- cubic ZrTiCo2 (Fm-3m): WC net spin moment 0.40 μ_B/atom
- tetragonal Ni8Zn (I4/mmm), +1% uniaxial strain parallel to [110]: HSE06 net spin moment 0.61 μ_B/atom
- trigonal Nb2Re2STe7 (P3m1): rVV10 (remark: doubtful) net spin moment 0.08 μ_B/atom
- triclinic Sr2IrBiO6 (P-1): PBEsol (remark: not the ground state) net spin moment 0.11 μ_B/atom
- monoclinic HfZr2VTe8 (P2/m): HISS net spin moment 0.17 μ_B/atom
- MnPd5 (Amm2), +1.5% uniaxial strain along [100]: HSE06 net spin moment 0.08 μ_B/atom
- monoclinic NiVO4 (C2/m), +3% uniaxial strain parallel to [010]: r2SCAN+rVV10 net spin moment 0.17 μ_B/atom
- MnFe4Al3 (P4/mmm), +2% uniaxial strain along [001], other dimensions held: LDA (remark: doubtful: the cells may be in different spin or electronic states, so their differences needn't come from the stated change) net spin moment 0.29 μ_B/atom
- cubic NiO, biaxially strained by -0.8% in the (001) plane: r2SCAN (remark: not the ground state) net spin moment 1.00 μ_B/atom
- tetragonal MnCoSn (I4mm): AM05 net spin moment 1.51 μ_B/atom [measured: MnCoSn (Ni2In type, P63/mmc): saturation moment per atom = 0.7 μB]
- tetragonal Lu2MnIr4As3 (P-4m2), with the lattice vectors of La2MnIr4As3: PBEsol net spin moment 0.21 μ_B/atom
- tetragonal Ti3Cu4 (I4/mmm), (001) biaxial strain, ε_∥ = +2.4%, ε_⊥ = 0: PBEsol+SOC net spin moment 0.05 μ_B/atom
- orthorhombic Mn3In2Si (Cmmm): OFR2 (remark: doubtful: the cells may differ in a second way, such as a distortion that only some of them made, so their differences needn't come from the stated change) net spin moment 1.43 μ_B/atom
- MnTiZr6 (P-6m2): PBEsol+SOC net spin moment 0.51 μ_B/atom
- cubic TlMnBr3 (Pm-3m): EV93 net spin moment 0.00 μ_B/atom
- tetragonal SrCuMnGe2 (I-4m2): HSEsol net spin moment 0.82 μ_B/atom
- monoclinic MoCrSb4 (Cm): PBEsol net spin moment 0.00 μ_B/atom
- tetragonal MnCu4Al5 (P4/mmm): PBEsol net spin moment 0.11 μ_B/atom
- cubic CsTlRuBr6 (F-43m): r2SCAN net spin moment 0.22 μ_B/atom
- rhombohedral Hf2MnCo3 (R-3m), biaxially strained by -1.5% in the (0001) plane: LDA net spin moment 0.25 μ_B/atom
- triclinic CrGe2F6 (P-1): r2SCAN+rVV10 net spin moment 0.44 μ_B/atom
- orthorhombic NpPt (Cmcm), biaxially strained by +1% in the (001) plane: LDA net spin moment 1.90 μ_B/atom
- C18H19I2FeN6O3S2 (Cc): RS-DDH net spin moment 0.10 μ_B/atom
- rhombohedral ZnMn2TiO6 (R3), biaxially strained by -1.5% in the (0001) plane: HSE06 net spin moment 0.20 μ_B/atom